Relaxed structures from a DFT study of a free-standing (001) film of 6 cation layers cut from polar orthorhombic (Pca21) Hf0.5Zr0.5O2; polar axis c, Hf and Zr in alternate planes, 1×2 cell, with 1 × (F⁻ added on the positive face and O replaced by F on the negative face) per 53 Å² cell

They can include metastable forms, forms that only their symmetry keeps from distorting, and reference structures, such as a clean host or a free molecule. Many lattices were held, and may come from another functional. Learned potentials proposed many of the starting structures, and made any amorphous part.

A film (2 F, 12 Hf, 47 O and 12 Zr atoms), relaxed in r2SCAN+rVV10:
73
Lattice="5.0381 0 0 -0.0032 10.4978 0 0 0 29.2" pbc="T T F"
F 2.506 4.289 6.999
O 2.363 1.126 7.07
O 0.049 9.224 7.273
O 0.038 3.381 7.47
O 4.898 6.31 7.604
Zr 3.39 2.522 8.022
Hf 1.169 0.052 8.238
Hf 1.016 4.878 8.258
Zr 4.15 7.934 8.432
O 4.746 1.304 9.097
O 2.576 9.217 9.133
O 2.359 6.486 9.321
O 2.569 3.803 9.479
O 2.243 1.269 9.655
O 0.129 9.378 9.84
O 0.156 4.246 10.099
O 4.771 6.984 10.197
Hf 3.725 0.178 10.588
Hf 3.57 5.364 10.687
Zr 1.474 7.986 10.659
Zr 1.341 2.676 10.919
O 2.785 9.263 11.823
O 0.135 0.883 11.895
O 2.675 3.999 12.006
O 2.331 6.597 11.98
O 2.669 1.371 12.05
O 4.671 5.838 12.54
O 0.426 8.576 12.476
O 0.454 3.287 12.715
Zr 3.813 7.653 13.239
Hf 1.41 10.302 13.191
Hf 1.331 5.121 13.336
Zr 3.742 2.528 13.365
O 2.75 9.085 14.434
O 2.363 1.17 14.48
O 2.387 6.451 14.549
O 2.777 3.88 14.601
O 4.787 1.786 14.936
O 0.295 9.774 14.859
O 4.793 7.094 14.973
O 0.354 4.551 15.098
Zr 1.368 2.748 15.734
Zr 1.412 8.065 15.748
Hf 3.677 0.149 15.81
Hf 3.724 5.466 15.894
O 2.646 1.698 16.877
O 2.62 6.929 17.035
O 2.38 9.558 16.989
O 2.755 4.177 17.296
O 0.33 3.179 17.417
O 0.075 8.509 17.356
O 4.745 0.675 17.559
O 4.907 5.929 17.62
Zr 3.763 2.376 18.43
Hf 1.228 4.772 18.478
Hf 1.011 9.995 18.452
Zr 3.873 7.512 18.591
O 2.249 0.889 19.329
O 2.422 6.141 19.539
O 2.404 8.732 19.613
O 4.877 3.863 19.655
O 4.895 9.111 19.984
O 2.391 3.552 20.074
O 4.632 1.292 20.231
O 4.839 6.476 20.405
Hf 3.226 10.403 20.749
Zr 1.532 7.354 20.963
Zr 0.955 2.475 21.127
Hf 3.698 4.872 21.068
O 2.194 1.149 21.942
O 2.398 6.039 22.103
F 2.478 8.915 22.099
O 4.837 3.7 22.201

A film (2 F, 12 Hf, 47 O and 12 Zr atoms), relaxed in r2SCAN+rVV10:
73
Lattice="5.0381 0 0 -0.0032 10.4978 0 0 0 29.3" pbc="T T F"
F 2.426 9.034 6.988
O 4.972 9.903 7.249
O 2.517 1.541 7.295
O 0.179 6.845 7.532
O 4.901 3.967 7.556
Zr 4.091 8.371 8.021
Hf 1.493 0.136 8.219
Zr 3.717 2.661 8.409
Hf 0.831 5.324 8.657
O 0.074 1.354 9.329
O 2.383 3.981 9.348
O 2.498 6.575 9.374
O 2.631 9.316 9.415
O 0.09 9.186 9.745
O 2.58 1.339 9.845
O 5.035 6.487 10.135
O 4.931 3.894 10.205
Hf 3.834 0.022 10.738
Zr 1.459 7.944 10.656
Hf 3.488 5.288 10.779
Zr 1.24 2.475 10.977
O 0.301 0.727 11.927
O 2.577 3.855 12.014
O 2.267 6.5 12.011
O 2.824 9.115 11.966
O 2.767 1.167 12.271
O 0.383 8.485 12.458
O 4.583 5.735 12.601
O 0.401 3.105 12.837
Zr 3.741 7.576 13.286
Hf 1.494 10.191 13.302
Hf 1.256 5.001 13.363
Zr 3.686 2.429 13.549
O 2.644 3.788 14.637
O 2.319 6.353 14.552
O 2.669 8.953 14.637
O 2.29 1.062 14.729
O 0.192 9.756 14.811
O 4.758 6.98 14.958
O 0.233 4.437 15.123
O 4.646 1.731 15.221
Zr 1.312 2.653 15.847
Hf 3.623 5.433 15.872
Zr 1.206 8.027 15.857
Hf 3.759 10.446 16.095
O 4.632 8.694 16.981
O 2.247 6.717 17.089
O 2.657 4.092 17.188
O 2.33 1.476 17.279
O 2.272 9.35 17.383
O 0.249 3.34 17.463
O 4.641 6.108 17.626
O 4.76 0.782 17.746
Zr 3.691 2.646 18.423
Hf 1.113 4.98 18.363
Zr 3.604 7.774 18.486
Hf 1.361 0.11 18.713
O 0.058 9.123 19.472
O 2.079 6.33 19.596
O 2.234 3.655 19.685
O 2.897 1.168 19.754
O 4.72 4.169 19.762
O 2.555 9.053 20.102
O 4.494 6.788 20.355
O 0.404 1.13 20.495
Hf 3.276 5.141 20.789
Zr 1.031 7.86 20.96
Hf 4.009 10.267 21.051
Zr 1.972 2.225 21.337
F 2.262 6.627 22.117
O 2.746 3.846 22.19
O 0.087 9.06 22.156
O 2.928 0.849 22.312

A film (2 F, 12 Hf, 47 O and 12 Zr atoms), relaxed in r2SCAN+rVV10:
73
Lattice="5.0381 0 0 -0.0032 10.4978 0 0 0 29.3" pbc="T T F"
F 2.561 6.79 7.005
O 2.716 3.755 7.095
O 0.007 1.288 7.32
O 0.033 5.984 7.482
O 0.22 8.91 7.678
Hf 1.711 5.123 8.092
Zr 3.912 2.635 8.208
Zr 4.09 7.461 8.235
Hf 0.925 0.037 8.57
O 0.352 3.882 9.046
O 2.478 1.332 9.187
O 2.632 9.193 9.374
O 2.501 6.431 9.517
O 2.827 3.92 9.711
O 4.941 1.463 9.869
O 4.916 6.813 10.119
O 0.212 9.57 10.278
Zr 1.31 2.828 10.618
Hf 3.565 0.149 10.716
Zr 1.485 7.984 10.721
Hf 3.711 5.324 10.99
O 4.824 3.544 11.819
O 2.252 1.393 11.864
O 2.733 9.26 12.021
O 2.419 6.627 12.07
O 2.35 4.02 12.184
O 4.638 0.77 12.502
O 4.724 5.978 12.654
O 0.435 8.49 12.666
Zr 3.595 2.503 13.246
Hf 1.247 10.327 13.242
Zr 3.766 7.729 13.396
Hf 1.354 5.225 13.478
O 2.275 1.218 14.441
O 2.685 9.139 14.581
O 2.586 3.833 14.745
O 2.378 6.457 14.684
O 0.1 4.462 14.815
O 4.687 1.866 14.875
O 0.245 9.806 15.008
O 4.732 7.053 15.166
Hf 3.611 0.279 15.766
Zr 1.339 8.059 15.788
Zr 1.14 2.824 15.88
Hf 3.73 5.288 16.104
O 2.279 1.535 17.03
O 4.623 3.567 17.008
O 2.653 9.447 17.138
O 2.315 6.812 17.226
O 2.26 4.177 17.42
O 0.227 8.716 17.381
O 4.682 0.987 17.519
O 4.744 6.144 17.743
Hf 1.106 10.333 18.303
Zr 3.685 7.999 18.371
Zr 3.591 2.614 18.468
Hf 1.343 5.462 18.705
O 2.07 1.186 19.546
O 0.049 3.976 19.47
O 2.214 9 19.639
O 2.893 6.518 19.725
O 4.699 9.518 19.686
O 2.549 3.894 20.111
O 4.491 1.623 20.301
O 0.401 6.47 20.493
Hf 3.262 10.481 20.736
Zr 1.02 2.705 20.938
Hf 4.003 5.109 21.04
Zr 1.974 7.568 21.306
F 2.254 1.455 22.075
O 0.066 3.885 22.144
O 2.762 9.191 22.145
O 2.92 6.196 22.295

A film (2 F, 12 Hf, 47 O and 12 Zr atoms), relaxed in r2SCAN+rVV10:
73
Lattice="5.0381 0 0 -0.0032 10.4978 0 0 0 29.2" pbc="T T F"
F 2.5 9.537 6.996
O 2.365 6.378 7.086
O 0.057 3.982 7.271
O 0.034 8.633 7.466
O 4.899 1.06 7.591
Zr 3.395 7.777 8.03
Hf 1.172 5.302 8.247
Hf 1.014 10.129 8.256
Zr 4.143 2.683 8.413
O 2.574 3.969 9.138
O 4.755 6.56 9.105
O 2.357 1.236 9.29
O 2.561 9.05 9.472
O 2.254 6.515 9.689
O 0.12 4.129 9.828
O 0.154 9.482 10.108
O 4.766 1.732 10.174
Zr 1.461 2.743 10.642
Hf 3.751 5.434 10.599
Hf 3.556 0.106 10.668
Zr 1.333 7.919 10.94
O 2.821 4.002 11.829
O 2.306 1.342 11.931
O 0.18 6.136 11.875
O 2.653 9.24 11.996
O 2.698 6.605 12.109
O 4.636 0.598 12.5
O 0.448 3.346 12.463
O 0.437 8.514 12.753
Zr 3.774 2.439 13.175
Hf 1.479 5.081 13.188
Hf 1.294 10.388 13.303
Zr 3.73 7.772 13.44
O 2.374 1.24 14.467
O 2.715 3.84 14.509
O 2.354 6.435 14.593
O 2.716 9.15 14.557
O 0.257 4.651 14.748
O 4.806 1.85 14.848
O 4.703 7.11 15.117
O 0.31 9.826 15.073
Zr 1.259 2.905 15.74
Hf 3.675 0.307 15.785
Zr 1.37 8.023 15.753
Hf 3.801 5.317 15.998
O 4.671 3.552 16.874
O 2.286 1.585 16.993
O 2.714 9.457 17.099
O 2.388 6.833 17.163
O 2.315 4.217 17.274
O 0.313 8.688 17.384
O 4.682 0.971 17.538
O 4.805 6.143 17.644
Zr 3.743 8.011 18.329
Hf 1.161 10.347 18.263
Zr 3.649 2.641 18.385
Hf 1.404 5.471 18.609
O 0.102 3.992 19.369
O 2.124 1.197 19.501
O 2.931 6.534 19.647
O 2.282 9.021 19.587
O 4.765 9.538 19.668
O 2.598 3.922 19.995
O 4.537 1.66 20.262
O 0.437 6.503 20.385
Hf 3.321 0.011 20.694
Zr 1.074 2.731 20.86
Hf 4.05 5.139 20.945
Zr 2.004 7.596 21.231
F 2.303 1.501 22.021
O 0.132 3.938 22.053
O 2.77 9.217 22.091
O 2.965 6.219 22.204
